Computed values

1. the reaction Mo(CH2CHCH2)Cp(CO)2(g) + 18 H2O(g) → Mo(s) + 10 CO2(g) + 23 H2(g): RPBE//rev-vdW-DF2 (remark: this method missed its lab check, putting depositions too far uphill) electronic reaction energy ΔE_r 6.47 eV, thermodynamic driving force as ΔG of reaction at 200 °C, each gas at 1 bar -4.53 eV, thermodynamic driving force as ΔG of reaction at 300 °C, each gas at 1 bar -5.99 eV, thermodynamic driving force as ΔG of reaction at 400 °C, each gas at 1 bar -7.51 eV
2. reaction Ru(PhEt)(chd)(g) + 10 H2(g) → Ru(s) + C6H6(g) + 8 CH4(g), PhEt: ethylbenzene, chd: 1,3-cyclohexadiene: rev-vdW-DF2 (remark: this method missed its lab check, putting depositions too far uphill) electronic reaction energy ΔE_r -8.49 eV, thermodynamic driving force as ΔG of reaction at 200 °C, each gas at 1 bar -6.62 eV, thermodynamic driving force as ΔG of reaction at 300 °C, each gas at 1 bar -6.52 eV, thermodynamic driving force as ΔG of reaction at 400 °C, each gas at 1 bar -6.38 eV